Simulation summary

crystal, symmetry, functional, volume [Å^3/atom]
VZn5, Cmmm, r²SCAN, 14
SrMgPt2Ge2, P-3m1, r²SCAN, 20
Dy2Ni12P7, P-6, r²SCAN, 12
ZrPt5, Cmmm, r²SCAN, 16
Sc2FeCuC, P4/mmm, r²SCAN, 15
TlNd(SeO4)2, C2/m, r²SCAN, 19
Ba2Pt2GaSn3, Cm, r²SCAN, 27
KGaGeTe3, Cmcm, r2SCAN+rVV10, 31